## low-density amorphous InGaZnO4 (5.53 g/cm³), H atom (of a hydroxyl; nearest O at 0.968 and 2.69 Å; its O has Zn at 1.97 Å (which has 4 O), Ga at 2.21 Å (5 O), In at 2.25 Å (6 O)) at interstitial H (charge +1; as a hydroxyl; nearest metals Zn at 2.5 Å, Ga at 2.7 Å, In at 2.8 Å, Zn at 2.9 Å and Zn at 3.0 Å)
HSE06 on r2SCAN geometries results
remark: such values missed their lab check, which had only other elements; a learned potential made the glass
²H QCC (C_Q): 0.298 MHz
asymmetry parameter η of the electric field gradient tensor: 0.01